Calculated properties

Q: What does PET-MAD-S 1.6 (machine-learned potential) give for ordered AlSb0.5As0.5 (P-4m2) (1 + 1 superlattice)?
A: The heat of formation is -0.40 eV/atom.

Q: What does SCAN give for Sn2MgI3Br3 (P31m) (1 + 1 superlattice) (remark: doubtful: it includes the strain energy of another functional's geometry)?
A: The heat of formation is -0.97 eV/atom.

Task: estimate the vdW-DF-C09 result for W2Nb (Fmmm).
Answer: heat of formation -0.06 eV/atom

Q: What does rev-vdW-DF2 give for ordered Ta0.5Nb0.5WS2Se2 (Pm) (2 + 2 superlattice) (remark: doubtful: it includes the strain energy of another functional's geometry)?
A: The heat of formation is -0.88 eV/atom.

Task: estimate the LDA result for NiLaC2 (Amm2) (remark: doubtful: it includes the strain energy of another functional's geometry).
Answer: heat of formation -0.26 eV/atom

Task: estimate the PBEsol result for Ni2PtPdCo2Fe2 (Pmmm) (2 + 2 superlattice).
Answer: heat of formation -0.07 eV/atom

Q: What does PBEsol give for VHfLi2 (Pmmm)?
A: The heat of formation is 0.40 eV/atom.

Q: What does PET-OMat-S (machine-learned potential) give for a sheet of MoTe2 (remark: doubtful: it includes the strain energy of another functional's geometry)?
A: The heat of formation is -0.28 eV/atom.

Q: What does PET-OMat-S (machine-learned potential) give for TaTiSiGe (Pmm2)?
A: The heat of formation is -0.32 eV/atom.

Q: What does LDA give for HfCl4 (P2/c) (remark: doubtful: it includes the strain energy of another functional's geometry)?
A: The heat of formation is -2.03 eV/atom.
In the lab, HfCl4 (P2/c) shows a formation enthalpy of -991 kJ/mol.

Task: estimate the PBE+D3(BJ) result for ordered TaSe1.75S0.25 (Cm).
Answer: heat of formation -0.85 eV/atom

Task: estimate the PBE+D3(BJ) result for Ge2S3Se (P3m1).
Answer: heat of formation -0.28 eV/atom

Q: What does r2SCAN+D3(BJ) give for ordered BeI0.25Br1.5Cl0.25 (Pm) (1 + 1 superlattice)?
A: The heat of formation is -1.30 eV/atom.

Q: What does vdW-DF-cx give for VMoSe4 (P-6m2) (remark: doubtful: it includes the strain energy of another functional's geometry)?
A: The heat of formation is -0.70 eV/atom.

Task: estimate the SevenNet-0 (machine-learned potential) result for ordered Sc0.5Ga0.5N (C2/m).
Answer: heat of formation -1.02 eV/atom

Q: What does PBE give for NiCoAsP (P-3m1) (2 + 2 superlattice)?
A: The heat of formation is -0.35 eV/atom.

Q: What does LDA give for NbVO4 (Pmn21) (2 + 2 superlattice) (remark: doubtful: it includes the strain energy of another functional's geometry)?
A: The heat of formation is -2.84 eV/atom.

Q: What does LDA give for MgGeAs2 (I-42d) (remark: doubtful: it includes the strain energy of another functional's geometry)?
A: The heat of formation is -0.24 eV/atom.

Q: What does PET-OMat-S (machine-learned potential) give for a free-standing 2D crystal of VS2 (remark: doubtful: it includes the strain energy of another functional's geometry)?
A: The heat of formation is -0.89 eV/atom.

Task: estimate the r2SCAN result for MoTiGe2 (P-6m2).
Answer: heat of formation -0.22 eV/atom

Q: What does PBEsol give for Ag2SrEuAs2 (P-3m1)?
A: The heat of formation is -0.81 eV/atom.

Task: estimate the MACE-MPA-0 (machine-learned potential) result for NiV6Si (P-4m2) (2 + 2 superlattice).
Answer: heat of formation -0.31 eV/atom

Q: What does SevenNet-0 (machine-learned potential) give for La4Sb2F4BrCl (Pmm2) (2 + 2 superlattice)?
A: The heat of formation is -2.65 eV/atom.

Task: estimate the PBEsol result for PdSnTe2 (P21/m).
Answer: heat of formation -0.24 eV/atom

Task: estimate the PBE result for ordered CdPbS0.5Se0.5Te (P1) (2 + 2 superlattice).
Answer: heat of formation -0.41 eV/atom

Task: estimate the vdW-DF-cx result for PdCl2 (R-3m).
Answer: heat of formation -0.47 eV/atom
In the lab, PdCl2 (phase not stated) shows a formation enthalpy of -189.9 kJ/mol (298 K).

Task: estimate the r2SCAN result for VHfTaC2 (R3m).
Answer: heat of formation -0.70 eV/atom

Task: estimate the MACE-MPA-0 (machine-learned potential) result for HfCrCN (P3m1) (remark: not the ground state).
Answer: heat of formation -0.49 eV/atom

Task: estimate the WC result for Ni3Pt3Mn2 (Pmmm) (remark: doubtful: it includes the strain energy of another functional's geometry).
Answer: heat of formation -0.22 eV/atom

Q: What does PBE+D3(BJ)-ATM give for rutile TiO2?
A: The heat of formation is -3.05 eV/atom.
Measurements on it find a formation enthalpy of -912.7 kJ/mol (rutile, 298 K).

Q: What does SevenNet-l3i5 (machine-learned potential) give for GaScCu2O4 (P-6m2) (2 + 2 superlattice)?
A: The heat of formation is -1.83 eV/atom.

Task: estimate the PBE result for CoNiSi2Ge2 (P4mm) (1 + 1 superlattice).
Answer: heat of formation -0.28 eV/atom